Computed values

r2SCAN on r2SCAN+rVV10 geometries predicts that a surface Si atom (bonded to 3 Si, and to C of the adsorbate; 0.5 Å below the adsorbate-free surface's top heavy atom) beside intact adsorbed Mo(CO)6 on bare Si(100), with buckled dimers (p(2×2)) (coverage 0.85 per nm²) (remark: at best metastable, as a reacted form is lower) has a ground-state q_Bader(Si) of 0.46 e and a Bader charge on Si in the core-hole state, including the charge of the hole of -0.87 e. r2SCAN on r2SCAN+rVV10 geometries gives a Si atom (in C2H7O2Si; bonded to O and 2 C, and to O of the surface) of the adsorbed product of the step O-SiMe2(NMe2)* + H2O2 → O-SiMe2(OOH)* + HNMe2 (earlier: SiMe2(NMe2)2 binds at O-H and loses NMe2 as HNMe2) on (101) face of alpha-cristobalite SiO2 carrying 4.9 hydroxyls per square nanometre as single silanols (0.61 nm⁻² coverage) (remark: the product may have lower forms) a ground-state q_Bader(Si) of 2.99 e, a Bader charge on Si in the core-hole state, including the charge of the hole of 2.56 e and a Bader electrons gained by the adsorbate upon core-hole creation (overestimates the charge transfer) of 0.20. DFT (r2SCAN) gives a silicon-on-nitrogen antisite defect paired with an interstitial oxygen atom in beta-Si3N4 (charge -3, on the N site with 3 Si at 1.73 to 1.74 Å, atom: Si with 4 Si at 2.22 to 2.48 Å, 1 O at 2.70 Å and 3 N at 2.78 to 2.88 Å, part of the defect) a Si Bader charge q (ground state) of -0.05 e and a Bader charge difference Δq of Si (defective minus pristine crystal) of -3.13 e. r2SCAN on r2SCAN+rVV10 geometries gives a surface Si atom (bonded to 3 Co and 3 Si, and to O of the adsorbate; 0.1 Å above the adsorbate-free surface's top heavy atom; one of 2 alike) beside intact adsorbed O2 on Si-terminated bare CoSi2(111) surface (outermost trilayer Si-Co-Si) (0.91 nm⁻² coverage) (remark: at best metastable, as a reacted form is lower; a bond of the surface opens) a ground-state q_Bader(Si) of 1.11 e, a Bader charge on Si in the core-hole state, including the charge of the hole of 0.25 e and a range of initial-state Si 2p3/2 core-level shifts among like atoms (max − min) of 0.33 eV.